According to PBEsol, Hf₅Pd₃ (P4/mmm, no. 123) has a frequency of the lowest Γ-point optical mode (negative values denote imaginary frequencies) of 44.63 1/cm.
At the r2SCAN level, MgHg₃ZnTe₅ (R3m, no. 160) (+1.2% uniaxial strain along [11-20]) shows a frequency of the lowest Γ-point optical mode (negative values denote imaginary frequencies) of 16.54 1/cm.
At the HISS level, SrLa2S2F4 (I4/mmm) shows a frequency of the lowest Γ-point optical mode (negative values denote imaginary frequencies) of 75.28 1/cm.
At the HSE06 level, Li4Cl3Br (Pm-3m) (+2.4% biaxial strain in the (001) plane, other dimensions held) shows a frequency of the lowest Γ-point optical mode (negative values denote imaginary frequencies) of -26.81 1/cm.